{"formula": "Cu(acac)2 adsorbed on Al-terminated θ-CuAl2(001)", "case": "acac: acetylacetonate", "xc": "RPBE//rev-vdW-DF2", "remark": "the same calculation in rev-vdW-DF2 missed its lab check on binding energies; the surface itself rearranges", "G_ads (harmonic), 10 Pa, 200 °C [eV]": -0.66, "G_ads (harmonic), 10 Pa, 300 °C [eV]": -0.33, "G_ads (harmonic), 10 Pa, 400 °C [eV]": 0.00}
{"formula": "Pd2In", "sg": "Pnma, #62", "xc": "DFT (PBEsol)", "remark": "not checked against measurements", "Fermi surface area (both spin channels included) [Å⁻²]": 23.8, "⟨v_F⟩ [×10⁵ m/s]": 6.71, "Fermi-level DOS per atom [states/(eV atom)]": 0.438}
{"formula": "4H-SiC", "sg": "P63mc, #186", "case": "nearest-neighbor O(i)–Sc(Si) pair, 4H polytype, charge +1, spin 1, on the quasi-cubic site of Si, about C1 symmetry, nucleus: Si with 4 C at 1.83 to 1.88 Å, 1.83 Å from the atom with the most spin, mean of 2 alike", "xc": "DD-PBE0 on HSE06 geometries", "remark": "the ground state is unsure; the isotropic part lacks core polarization", "²⁹Si isotropic hyperfine coupling constant [MHz]": 11.6, "²⁹Si dipolar hyperfine coupling T (A∥ = a_iso + 2T) [MHz]": -0.21}
{"formula": "hexagonal La2O3", "case": "nearest-neighbor v(O)–N(O) pair, charge 0, spin 1/2, on the O site with 6 La at a mean 2.73 Å and the O site with 4 La at a mean 2.39 Å, about Cs symmetry, nucleus: La with 6 O at 2.36 to 2.85 Å and 1 N at 2.41 Å, 5.49 Å from the atom with the most spin", "xc": "r2SCAN on HSE06 geometries", "remark": "the isotropic part lacks core polarization", "A_iso(¹³⁹La) [MHz]": 13.1, "¹³⁹La dipolar hyperfine term A_dip (A∥ = A_iso + 2A_dip) [MHz]": 0.13}
{"formula": "polar orthorhombic (Pca21) HfO2 with Y on 9.38% of the cation sites and V on 9.38% of the cation sites", "case": "stress-free, one quasi-random Hf26Y3V3O64 cell, single domain, axis 1 the long one and 3 along the polarization as counted from fluorite", "xc": "DFT-LDA", "remark": "not checked against measurements", "piezoelectric tensor component e33 [C/m²]": -1.60, "piezoelectric tensor component e31 [C/m²]": -1.06, "piezoelectric tensor component e32 [C/m²]": -0.94, "piezoelectric tensor component e15 [C/m²]": -0.48, "piezoelectric tensor component e24 [C/m²]": 0.73}
{"formula": "bare monoclinic HfO2(001)", "case": "Cl atom (in Cl3Si; bonded to Si; one of 2 alike) of reacted SiCl4 (split into Cl3Si (on Hf and O) and Cl (on Hf)), coverage 0.95 per nm²", "xc": "r2SCAN ΔSCF on r2SCAN+rVV10 geometries", "remark": "not checked against measurements; the surface is metastable, as it has a lower form; includes a rearrangement of the slab; other products may be lower", "Cl 2p3/2 binding energy shift relative to Cl bonded to Si in gas-phase SiCl4 [eV]": -0.69, "initial-state contribution to the Cl 2p3/2 core-level shift relative to Cl bonded to Si in gas-phase SiCl4 [eV]": 0.25, "final-state effect on the Cl 2p3/2 core-electron binding energy shift from Cl bonded to Si in gaseous SiCl4 [eV]": -0.94}
{"formula": "C–N bond scission of adsorbed CN to C* and N* on Ir(100)", "xc": "rev-vdW-DF2", "remark": "this method missed its lab check", "activation energy from the adsorbed reactant [eV]": 1.54}
{"formula": "IrAl", "sg": "Pm-3m", "case": "Bi migration by the vacancy mechanism, on Al's site, paired with a vacancy of Al", "xc": "RPBE on r2SCAN geometries", "remark": "the same calculation in r2SCAN missed its lab check; an upper bound", "activation energy for diffusion with a frozen-in vacancy concentration [eV]": 1.24}
{"formula": "ferroelectric LiTaO3", "sg": "R3c", "case": "Pt on Ta's site", "xc": "DD-RSH-CAM", "remark": "a further charge may be stable; the carriers may be the host's own; a charge may not be stable", "maximum stable charge state, q_max [e]": 3}
{"formula": "GaAl3P4", "sg": "P-43m", "case": "interstitial W, an ordered alloy", "xc": "HSE06 hybrid DFT", "minimum W–Ga interatomic distance in charge state +3 [Å]": 2.62, "minimum W–Ga interatomic distance in charge state +2 [Å]": 2.54, "minimum W–Ga interatomic distance in charge state +1 [Å]": 2.54, "minimum W–Ga interatomic distance in charge state 0 [Å]": 2.50}
{"formula": "wurtzite GaN", "sg": "P63mc, #186", "case": "nearest-neighbor Be(i)–Cd(Ga) pair, charge +1, atom: Be with 3 N at 1.60 to 1.67 Å and 5 Ga at 2.22 to 2.55 Å, part of the defect", "xc": "r2SCAN ΔSCF", "remark": "such values missed their lab check, which had only other elements", "Be 1s XPS chemical shift vs. Be on the Ga site (q = -1) [eV]": 1.96}
{"formula": "the reaction HCHO* → CH2* + O* on Al-terminated NiAl(100)", "xc": "r2SCAN+rVV10//rev-vdW-DF2", "remark": "the same calculation in rev-vdW-DF2 missed its lab check", "activation energy from the adsorbed reactant [eV]": 0.80, "transition-state energy relative to the gas-phase reactant [eV]": -2.16}
{"formula": "amorphous phase of In-Ga-Zn-O with 3:2:1 cation stoichiometry", "case": "O atom (neighbours In at 2.16 Å (which has 5 O), In at 2.17 Å (6 O), In at 2.28 Å (4 O), In at 2.59 Å (5 O); 3.4 Å from the defect) at an O vacancy (charge 0; the missing O was bonded to 2 In and 2 Ga; nearest metals In at 2.1 Å, In at 2.1 Å, Ga at 2.1 Å, Ga at 2.4 Å and In at 3.5 Å), 1 eV broadening, energy scale calibrated to ZnO's measured peak", "xc": "LAK with a full core hole on r2SCAN geometries", "remark": "such values missed their lab check; a learned potential made the glass", "O K-edge XANES onset energy at σ = 0.25 Mb [eV]": 530.18, "center of mass of the O K-edge XAS spectrum between 528 and 548 eV [eV]": 537.80, "energy of the 1st of 3 peaks in the oxygen K-edge X-ray absorption spectrum [eV]": 533.1, "hν at the 2nd of 3 O K-edge absorption maxima [eV]": 537.1, "oxygen K-edge NEXAFS peak position (3rd peak out of 3) [eV]": 543.5}
{"formula": "PtAl2", "sg": "Fm-3m, #225", "case": "suspended 0.94 nm diameter [100]-oriented nanowire, 24 atoms per repeat, as Al16Pt8, 300 K, current along the wire", "xc": "r2SCAN meta-GGA", "remark": "not checked against measurements", "ballistic conductance G_b with E_F shifted by -0.2 eV [G₀]": 3.14, "ballistic conductance G_b with E_F shifted by -0.1 eV [G₀]": 4.56, "ballistic conductance G_b with E_F shifted by +0.1 eV [G₀]": 5.96, "ballistic conductance G_b with E_F shifted by +0.2 eV [G₀]": 6.66}
{"formula": "the gas-phase oxidative addition Rh(MeCp) + Cl2 → Rh(MeCp)Cl2", "xc": "ωB97X-D3(BJ)", "chlorine–chlorine distance for the ruptured bond in the reaction product [Å]": 3.28, "product Mayer bond order (MBO) for the broken Cl–Cl bond": 0.02, "distance between the newly bonded Rh and Cl atoms in the product [Å]": 2.26, "Mayer bond order (MBO) of the newly formed Rh–Cl bond in the product": 0.87, "Hirshfeld charge on Rh in the product [e]": 0.39}
{"formula": "bare InAs(110)", "case": "etch step (*AsF)(*F)2InF → the surface without it + InF3(g) (InF3 leaving; once the site has reacted with 3 F2), 1.57 nm² cell", "xc": "ωB97M-V//r2SCAN+rVV10", "remark": "not checked against measurements", "ΔE_rxn including desorption of the products [eV]": 2.12, "product desorption energy [eV]": 2.12}
{"formula": "H3PO4 attack on a Sc(OH)2(H2O)-NHSc(OH)2(H2O) cluster representing ScN with Sc–N bond rupture in aqueous medium", "case": "3 further explicit waters, etchant at 1 mol/L, a path on which the metal first binds the new group", "xc": "LC-ωPBE-D3(BJ)/SMD//B3LYP-D4", "remark": "this method missed its lab check; the metal has fewer neighbors than in many solids, so may react far more easily than its film; the metal may hold too few waters; ωB97M-V's barriers on metals are below measured ones; forms with a further bridge, which can be much lower, were left out", "Gibbs free energy barrier at 25 °C (largest rise from the reactants or any preceding minimum, including off-path minima) [kJ mol⁻¹]": 67.1, "lg(k/s⁻¹) per bond from Eyring theory at 25 °C and c(etchant) = 1 mol/L": 1.0}
{"formula": "CH3F adsorbed on Ti5Si3(0001) exposing both Si and Ti atoms", "xc": "r2SCAN+rVV10//rev-vdW-DF2", "remark": "the same calculation in rev-vdW-DF2 missed its lab check on binding energies; run without spin, with rev-vdW-DF2's change with spin added; the program warned about an electronic state", "G_ads (harmonic), 10 Pa, 200 °C [eV]": 0.41, "G_ads (harmonic), 10 Pa, 300 °C [eV]": 0.62, "G_ads (harmonic), 10 Pa, 400 °C [eV]": 0.83}
{"formula": "In-Zn-O in the amorphous phase (In:Zn at. ratio 1:3)", "case": "In atom (neighbours O at 2.15, 2.17, 2.17, 2.18, 2.26 and 2.37 Å; nearest metal Zn at 2.96 Å; 7.48 Å from the defect) at an O vacancy holding one H (charge 0; as H on metal; the missing O was bonded to 2 In and 2 Zn; nearest metals In at 2.0 Å, Zn at 2.1 Å, Zn at 2.3 Å, In at 2.6 Å and Zn at 2.7 Å)", "xc": "LAK on r2SCAN geometries", "remark": "not checked against measurements; a learned potential made the glass; it may ionize in a larger cell; the isotropic part lacks core polarization; this form is never the stable one in HSE06", "isotropic part of the ¹¹⁵In hyperfine tensor [MHz]": 65.2, "smallest-magnitude principal value of the ¹¹⁵In hyperfine tensor [MHz]": 64.9, "second-strongest principal hyperfine coupling to the indium-115 nucleus [MHz]": 65.2, "largest-magnitude principal value of the ¹¹⁵In hyperfine tensor [MHz]": 65.5}
{"formula": "Zn2SnO4 (P4122) with Ge replacing 25% of the Sn atoms, i.e. 3.1×10²¹ Ge atoms per cm³", "case": "periodic array of neutral dopants, at the undoped r2SCAN lattice, no spin-orbit coupling", "xc": "HSE06 on r2SCAN geometries", "remark": "not checked against measurements; other states lie between the host-like edges", "calculated energy gap between the highest occupied and lowest unoccupied bands of the doped cell on the k-point mesh [eV]": 3.100}
{"formula": "reaction HCOOH* → HCO* + OH* on Ru(0001) precovered with 2.9 tmm per nm²", "case": "1.02 nm² cell, tmm: trimethylenemethane", "xc": "harmonic transition-state theory on RPBE//rev-vdW-DF2", "remark": "any barrier to entering the layer is left out", "log10 of the reactive sticking probability at 300 °C, assuming no blocking by the layer": -15.9}
{"formula": "Pca2_1 Hf0.5Zr0.5O2 (111) slab in vacuum (6 cation layers)", "case": "polar axis c, Hf and Zr in alternate planes, with 1 × (OH⁻ added on the positive face and H⁺ added on the negative face), doped with 1 La for Hf and 1 interstitial H per 45 Å² cell, dopants in the outermost cation layer at the polarization's negative face", "xc": "one-shot HSE06 on r2SCAN+rVV10 orbitals and geometries", "remark": "not checked against measurements; sensitive to the arrangement of H; the k-mesh can miss a band edge", "IP of the P+ surface [eV]": 7.35, "ionisation energy at the polarisation's negative face [eV]": 5.70, "electron affinity (positive polarization face) [eV]": 2.39, "electron affinity (negative polarization face) [eV]": 0.74, "calculated E_g (counting any surface states) [eV]": 4.96}
{"formula": "missing O atom near the interface of a SiO2 film on Si(001)", "case": "0.5 Å into the amorphous SiO2 from interface 1", "xc": "TASK", "remark": "one site in one model; shallow levels aren't counted", "stable defect charge state q from VBM to CBM of Si [e]": 0.00}
{"formula": "GeH4 adsorbed on hydroxylated wurtzite ZnO(0001), with 5.6 bridging OH per nm²", "case": "coverage 0.92 per nm², intact", "xc": "HSE06-D3//r2SCAN+rVV10", "remark": "not checked against measurements; the slab has an unscreened polarization field", "ΔE_ads (negative means binding) [eV]": -0.41}
{"formula": "InAl3As4", "sg": "P-43m", "case": "Zr on Al's site, an ordered alloy", "xc": "r2SCAN with HSE06 band edges + a polaron self-interaction correction", "remark": "this method missed its lab check on levels", "zero-phonon line for hole capture in charge state 0 [eV]": 1.37, "lattice relaxation energy for hole capture by the 0 charge state [eV]": 0.12, "spectral width of the emission at T = 300 K (h⁺ capture, initial q = 0) [eV]": 0.18}
{"formula": "sapphire (Al2O3)", "case": "nearest-neighbor Zn(Al)–Y(Al) pair, charge 0, spin 1/2, about C1 symmetry, nucleus: Al with 6 O at 1.84 to 1.98 Å, 1.87 Å from the atom with the most spin", "xc": "PBEsol on HSE06 geometries", "²⁷Al C_Q [MHz]": -2.52, "net spin within the atom's Voronoi cell [electrons]": -0.004}
{"formula": "one tungsten atom incorporated substitutionally on the titanium sublattice 1.3 Å beneath the C49-TiSi2(021) surface terminated by silicon", "case": "axes a < c < b", "xc": "BEEF-vdW on rescaled rev-vdW-DF2 geometries", "remark": "the same calculation in rev-vdW-DF2 missed its lab check on pure metals; the real surface would probably be partly covered by its own adatoms", "ΔE_sub (W from W(s), Ti to Ti(s)) [eV]": 1.23, "E_segr from a like site at 4.5 Å depth to this site (negative if exothermic) [eV]": -0.24}
{"formula": "bare tetragonal W2N(001), of the β-Mo2N type", "case": "etch step HF(g) → F (on 1 W) + H (on 1 N) (HF splitting its H-F bond, starting over W and N), 1.46 nm² cell", "xc": "r2SCAN+rVV10", "remark": "the surface is metastable, as it has a lower form", "interatomic F-H distance in the activated complex (bond cleaved by the reaction) [Å]": 1.10, "lower bound on the imaginary frequency of the first-order saddle point [cm-1]": 691}
{"formula": "TaC", "sg": "Fm-3m, #225", "case": "Sb hopping between interstitial positions", "xc": "RPBE on r2SCAN geometries", "remark": "not checked against measurements", "activation energy for migration in three dimensions [eV]": 4.16, "transition-state solution energy of Sb, highest saddle, vs. elemental bulk Sb [eV]": 16.99, "energy of the true interstitial relative to the lowest-energy configuration, in which it occupies a host site [eV]": 3.27, "diffusion barrier between interstitial sites, excluding paths that rest on a host atom's site [eV]": 1.05}
{"formula": "hydroxylated α-cristobalite SiO2(101) (single silanols, 4.9 OH/nm²)", "case": "reaction O-H* + Si(OMe)4 + H2O → O-Si(OMe)3* + MeOH + H2O (first ligand exchange), 1.63 nm² cell", "xc": "HSE06-D3(BJ)//r2SCAN+rVV10", "calculated E_gap (thin slab, incl. surface states, before reaction) [eV]": 7.75, "highest occupied orbital energy E_HOMO of the unreacted slab (vacuum level at zero) [eV]": -9.20, "energy of the slab's lowest unoccupied state relative to the vacuum level before reaction [eV]": -1.44, "calculated gap between the highest occupied and lowest unoccupied levels of the reacted thin slab (surface states included, any gaseous product removed) [eV]": 7.34, "energy of the slab's highest occupied state with respect to vacuum after reaction and desorption of any gaseous byproduct [eV]": -8.16, "lowest unoccupied orbital energy of the slab on the vacuum scale after the step, once any gaseous product has left [eV]": -0.82}
{"formula": "GeSe2 glass", "case": "reaction Se-Se + HCl → Se-Cl + H-Se of one molecule with one Se-Se bond, at one 2.35 Å bond picked as typical, with the attacked Se bonded to 1 Se and 1 Ge, and the leaving Se to 1 Se and 1 Ge at an angle of 96° to the bond", "xc": "r2SCAN on r2SCAN+rVV10 geometries", "remark": "barely checked against measurements; a learned potential made the glass; other bonds change too; probably about 0.2 eV too low, to judge by coupled cluster on molecules; the highest of 2 saddles; the attacked bond doesn't fully break", "saddle-point energy (isolated molecule + pristine glass taken as zero) [eV]": 1.60, "E_TS − E(lowest state of the molecule beside the bond) [eV]": 1.59}
{"formula": "the reaction SiH3N(CH3)2* → N(CH3)2* + SiH3* on Si-terminated Mo3Si(110) precovered with 7.4 Br per nm²", "case": "1.35 nm² cell", "xc": "harmonic transition-state theory on RPBE//rev-vdW-DF2", "remark": "may be too fast, as any rise to the separated fragments isn't counted", "log10 of the reactive sticking probability at 300 °C, assuming no blocking by the layer": -50.6}